crystal	case	method	remark	intrinsic coercive field from the maximum slope of the switching path, forward [MV/cm]	intrinsic coercive field for backward switching, from the steepest slope of the energy path [MV/cm]
polar orthorhombic (Pca21) HfO2 with Zr on 25% of the cation sites, with the dopants filling adjacent cation planes in turn, normal to the polar phase's c axis	stress-free, Hf24Zr8O64 cell, uniform polarization reversal with oxygen crossing the cation planes, through Pbcm	PBEsol	the same calculation in r2SCAN+rVV10 missed its lab check; real films switch at far lower fields	17.0	17.0
polar Pca2₁ Hf0.5Zr0.5O2 containing Sc on 6.25% of cation sites together with compensating O-site vacancies on 1.56% of O sites	biaxially strained (-3%) (001) film, single Hf15Zr15Sc2O63 SQS, coherent polarization reversal, O-crossing path through Pbcm (cation planes traversed)	r²SCAN	the same calculation in r2SCAN+rVV10 missed its lab check; real films switch at far lower fields	19.4	18.8
Si-substituted Pca2₁ HfO2, 3.12% of cation sites	zero pressure, single Hf31SiO64 SQS realization, uniform (no nucleation or domain walls) switching via Pbcm with through-plane O displacement past the cations	r2SCAN+rVV10	this method missed its lab check; real films switch at far lower fields	19.8	19.7
Si-substituted Pca2₁ Hf0.5Zr0.5O2, 6.25% of cation sites	uniform switching through the tetragonal structure, (111) film, ε_biax = -1%, one quasirandom Hf15Zr15Si2O64 cell	r2SCAN+rVV10	this method missed its lab check; the path passes a structure below both polar states; the tetragonal structure is distorted; real films switch at far lower fields	11.7	9.8
wurtzite GaN with Sc on 41.7% of the cation sites	(0001) film at -1% biaxial strain, one quasi-random Ga28Sc20N48 cell, uniform polarization reversal through the layered hexagonal structure	r²SCAN	the same calculation in r2SCAN+rVV10 missed its lab check; real films switch at far lower fields	25.5	25.3
Ge-substituted Pca2₁ Hf0.5Zr0.5O2, 3.12% of cation sites	mechanically free, single SQS configuration Zr16Hf15GeO64, uniform polarization flip, spacer layers turn polar and polar layers turn into spacers	r2SCAN+rVV10	this method missed its lab check; another path to the same state is lower; real films switch at far lower fields	14.5	14.5
polar Pca2₁ ZrO2 containing Ca on 3.12% of cation sites together with compensating O-site vacancies on 1.56% of O sites	biaxially strained (-1%) (001) film, single Zr31CaO63 SQS, coherent polarization reversal, O-crossing path through Pbcm (cation planes traversed)	PBEsol	the same calculation in r2SCAN+rVV10 missed its lab check; real films switch at far lower fields	15.6	15.6
polar orthorhombic (Pca21) HfO2 with Y on 12.5% of the cation sites and F on 6.25% of the anion sites	stress-free, one quasi-random Hf28Y4O60F4 cell, uniform polarization reversal with the polar and spacer layers swapping roles	LDA	the same calculation in r2SCAN+rVV10 missed its lab check; another path to the same state is lower; real films switch at far lower fields	24.4	12.4
wurtzite GaN with Ca on 6.25% of the cation sites and compensating vacancies on 2.08% of the N sites	stress-free, one quasi-random Ga45Ca3N47 cell, uniform polarization reversal through the layered hexagonal structure	r²SCAN	the same calculation in r2SCAN+rVV10 missed its lab check; real films switch at far lower fields	40.7	41.0
polar Pca2₁ HfO2 containing Fe on 6.25% of cation sites together with compensating O-site vacancies on 1.56% of O sites	fully relaxed, one Hf30Fe2O63 SQS, uniform switching through the tetragonal P4_2/nmc structure	LDA	the same calculation in r2SCAN+rVV10 missed its lab check; the tetragonal structure is distorted; real films switch at far lower fields	15.7	14.6
wurtzite GaN with hafnium substituted on 12.5% of cation sites and a compensating cation-vacancy concentration of 4.17% of cation sites	zero stress, single Ga40Hf6N48 SQS, homogeneous polarization switching via the nonpolar h-BN-like phase	r²SCAN	the same calculation in r2SCAN+rVV10 missed its lab check; real films switch at far lower fields	26.9	28.0
wurtzite AlN with Ti on 4.17% of the cation sites and C on 4.17% of the anion sites	stress-free, one quasi-random Al46Ti2C2N46 cell, uniform polarization reversal through the layered hexagonal structure	r²SCAN	the same calculation in r2SCAN+rVV10 missed its lab check; real films switch at far lower fields	28.9	26.8